With r2SCAN+rVV10, we obtain for SrRhBi2(101) surface (No. 71) a work function of 3.08 eV.